Hf1 Nb11 (space group Cmmm) by DFT-r2SCAN → states at the Fermi level 1.40 per eV per atom
L21 Rh2MnSb by DFT-r2SCAN → states at the Fermi level 0.61 per eV per atom
Ir1 Si1 V6 (space group Pm-3) by DFT-r2SCAN → states at the Fermi level 1.04 per eV per atom
Cu1 Ga1 Mg1 Rh1 (space group F-43m) by DFT-r2SCAN → states at the Fermi level 0.42 per eV per atom
LaPd10Cu2 (space group Fmmm) by DFT-r2SCAN → states at the Fermi level 0.90 per eV per atom
Fe2 La4 Sn5 (space group P-1) by DFT-r2SCAN → states at the Fermi level 0.42 per eV per atom
B2 Mg2 Pt5 Zn1 (space group P4/mbm) by DFT-r2SCAN → states at the Fermi level 0.31 per eV per atom
ScPdZnAl (space group F-43m) by DFT-r2SCAN → states at the Fermi level 0.40 per eV per atom